First-principles data

When intermetallic Hf$_{3}$V$_{2}$Ru$_{2}$In$_{4}$ in Pbam, No. 55 is calculated with GGA-PBE, the enthalpy of formation is -0.2 eV atom⁻¹. We ran PET-OMAD-S (machine-learned potential) on intermetallic La$_{5}$Sn$_{3}$ in P6$_{3}$/mcm, No. 193 (remark: doubtful: it relaxed to a cell whose proportions differ from the given one's by over 8%) and found that its enthalpy of formation is -0.7 eV atom⁻¹. When the tantalum tungsten tin sulfide TaWSn$_{2}$S$_{8}$ in Pmm2, No. 25 is calculated with r²SCAN+D3(BJ), the enthalpy of formation is -0.5 eV atom⁻¹. When the iridium cobalt nickel silicide IrCoNiSi$_{6}$ in Imm2, No. 44 is calculated with GGA-PBE (remark: doubtful: it includes the strain energy of another functional's geometry), the enthalpy of formation is -0.5 eV atom⁻¹. We ran BLYP on copper(II) metavanadate (CuV$_{2}$O$_{6}$) in C2/m, No. 12 and found that its enthalpy of formation is -2.1 eV atom⁻¹. When the niobium tungsten molybdenum carbide NbW$_{4}$MoC$_{6}$ in P$\bar{6}$m2, No. 187 is calculated with PET-OMat-S (machine-learned potential), the enthalpy of formation is -0.2 eV atom⁻¹. When SnWS$_{3}$Se in P3m1, No. 156 is calculated with DFT-LDA (remark: doubtful: it includes the strain energy of another functional's geometry), the enthalpy of formation is -0.5 eV atom⁻¹. We ran GGA-PBE on Pd3NiCu2B in Fd-3m and found that its enthalpy of formation is -0.1 eV atom⁻¹. We ran DFT-LDA on Na$_{2}$Nb$_{3}$S$_{6}$Te in P$\bar{6}$2m, No. 189 and found that its enthalpy of formation is -1.4 eV atom⁻¹. When intermetallic AlAg in P4/mmm, No. 123 is calculated with GGA-PBEsol, the enthalpy of formation is 0.0 eV atom⁻¹. We ran DFT-LDA on the zirconium titanium nitride ZrTi$_{2}$N$_{3}$ in C2/m, No. 12 (C2/m order) and found that its enthalpy of formation is -2.2 eV atom⁻¹. When dicalcium iron hexahydride (Ca$_{2}$FeH$_{6}$) in Fm$\bar{3}$m, No. 225 is calculated with GGA-PBEsol, the enthalpy of formation is -0.6 eV atom⁻¹. We ran GGA-PBE on the potassium nickel bismuth antimonide K$_{6}$NiBi$_{3}$Sb$_{2}$ in Pmmn, No. 59 and found that its enthalpy of formation is -0.3 eV atom⁻¹. We ran GGA-PBE on FeBrCl in P4/nmm, No. 129 and found that its enthalpy of formation is -0.2 eV atom⁻¹. We ran GGA-PBEsol on Be$_{3}$MgS$_{3}$Se in R3m, No. 160 and found that its enthalpy of formation is -1.0 eV atom⁻¹. When ordered TaW$_{1.5}$Mo$_{0.5}$N$_{3}$ in Amm2, No. 38 is calculated with GGA-PBE, the enthalpy of formation is -0.5 eV atom⁻¹.